| crystal | space group | system | functional | remark | result |
|---|---|---|---|---|---|
| HfZrO4 | Pc | La on Hf's site, polar orthorhombic phase, Hf and Zr in alternate (001) planes, charge 0, spin 1/2, about C1 symmetry | HSE06 hybrid DFT | a lower, rearranged state exists; the defect's images may have set the spin's place | spin population summed over all Hf atoms -0.03 electrons; spin population summed over all La atoms 0.01 electrons; spin population summed over all O atoms 1.03 electrons; spin population summed over all Zr atoms -0.01 electrons |
| HfSiO4 | I41/amd | vacancy of O next to a vacancy of O, charge +1, spin 1/2, about C2v symmetry | DD-PBE0 on HSE06 geometries | - | spin population summed over all Hf atoms 0.30 electrons; spin population summed over all O atoms 0.28 electrons; spin population summed over all Si atoms 0.42 electrons |
| baddeleyite-type hafnium oxide | - | In replacing Hf (In_Hf), charge state +1, total spin 1, approximate point group C1 | PBEsol on HSE06 geometries | a lower, rearranged state exists | spin population summed over all Hf atoms -0.06 electrons; spin population summed over all In atoms 0.00 electrons; spin population summed over all O atoms 2.06 electrons |
| alpha-quartz silica | - | defect pair of Hf replacing Si and an O vacancy (Hf_Si–V_O), defect charge +1, electron spin 1/2, point symmetry ~C1 | HSE06 hybrid DFT | this charge is never the stable one | spin population summed over all Hf atoms 0.29 electrons; spin population summed over all O atoms 0.27 electrons; spin population summed over all Si atoms 0.45 electrons |